DFT results

compound & space group & system & theory & remark & result \\
\hline
hafnium nitride & No. 225 & $\mathrm{Nb_{Hf}}$, rich limits set by the pure elements or spontaneous vacancies, ignoring other compounds & PBEsol on r2SCAN geometries & not checked against measurements & solution energy (Hf-rich, Nb from bulk Nb) 0.93 eV; solution energy (N-rich, Nb from bulk Nb) -0.97 eV \\
nickel disilicide & No. 225 & $\mathrm{Pt_{i}}$ & optB86b-vdW on r2SCAN geometries & not checked against measurements; it pushes an atom of Ni off its site & solution energy (against bulk Pt) 0.88 eV \\
ruthenium aluminide & No. 221 & $\mathrm{Re_{Ru}}$ & RPBE on r2SCAN geometries & not checked against measurements & solution energy (against bulk Re and bulk Ru) 1.22 eV \\
ditantalum nitride & No. 162 & $\mathrm{Cr_{Ta}}$ & optB86b-vdW on r2SCAN geometries & not checked against measurements & solution energy (against bulk Cr and bulk Ta) 1.45 eV \\
TiC & Fm-3m & P trapped at a vacancy of C, P next to 6 Ti, including the vacancy's formation, P taken from PH3 with release of H2, removed C referred to the pure element & r2SCAN+rVV10 on rescaled r2SCAN geometries & not checked against measurements & solution energy (without zero-point energy) 0.93 eV; solution energy (with zero-point energy from r2SCAN) 0.77 eV \\
platinum dialuminide & No. 225 & $\mathrm{Mn_{Al}}$, rich limits set by the pure elements or spontaneous vacancies, ignoring other compounds & optB86b-vdW on r2SCAN geometries & not checked against measurements & solution energy (Pt-rich, Mn from bulk Mn) 0.13 eV; solution energy (Al-rich, Mn from bulk Mn) 1.46 eV \\
an extra Hf atom in amorphous Ti35Al15N50 & - & relaxed from the largest voids, mean over sites & PBEsol on r2SCAN geometries & not checked against measurements; a learned potential made the glass; an estimate, as the glass settled further at some sites & solution energy (against bulk Hf) -1.58 eV \\
niobium disilicide & No. 180 & $\mathrm{Y_{Nb}}$ & PBEsol on r2SCAN geometries & not checked against measurements & solution energy (against bulk Y and bulk Nb) 1.65 eV \\
divanadium nitride & No. 162 & $\mathrm{Pd_{N}}$, the lowest of the inequivalent sites, rich limits set by the pure elements or spontaneous vacancies, ignoring other compounds & PBEsol on r2SCAN geometries & not checked against measurements & solution energy (V-rich, Pd from bulk Pd) 3.83 eV; solution energy (N-rich, Pd from bulk Pd) 7.20 eV \\
zirconium disilicide & No. 63 & $\mathrm{Cd_{Si}}$, the lowest of the inequivalent sites, rich limits set by the pure elements or spontaneous vacancies, ignoring other compounds & DFT-r2SCAN & not checked against measurements & solution energy (Zr-rich, Cd from bulk Cd) -0.08 eV; solution energy (Si-rich, Cd from bulk Cd) 0.72 eV \\
added B atom in a-Ta$_{36}$Si$_{14}$N$_{50}$ & - & relaxed from the largest voids, mean over sites & DFT-r2SCAN & not checked against measurements; a learned potential made the glass; the glass settled further at some sites; an estimate, as the glass settled further at some sites & solution energy (against bulk B) 0.03 eV \\
interstitial Mn impurity in hydrogenated silicon nitride dielectric (amorphous SiN:H, [H] = 20 at.%) & - & charge +3, Fermi level at mid-gap, mean over cells' lowest sites & HSE06 on r2SCAN geometries & not checked against measurements; the glass is a bond-switching model; the guest binds to a flaw of the glass in some cells & solution energy (against a free Mn atom) 1.46 eV \\
an extra Mn atom in organosilicate glass (SiCOH) with one methyl group to each Si & - & charge 0, mean over cells' lowest sites & r2SCAN+rVV10 on r2SCAN geometries & not checked against measurements; the glass is a bond-switching model & solution energy (against bulk Mn) 2.17 eV; solution energy (against a free Mn atom) -1.28 eV \\
Ta5N6 & P63/mcm & interstitial Rh & optB86b-vdW on r2SCAN geometries & not checked against measurements & solution energy (against bulk Rh) 3.96 eV \\
tungsten carbide & No. 187 & $\mathrm{Bi_{W}}$ & optB86b-vdW on r2SCAN geometries & not checked against measurements & solution energy (against bulk Bi and bulk W) 8.20 eV \\
ditungsten carbide & No. 162 & $\mathrm{In_{W}}$ & optB86b-vdW on r2SCAN geometries & not checked against measurements & solution energy (against bulk In and bulk W) 2.84 eV \\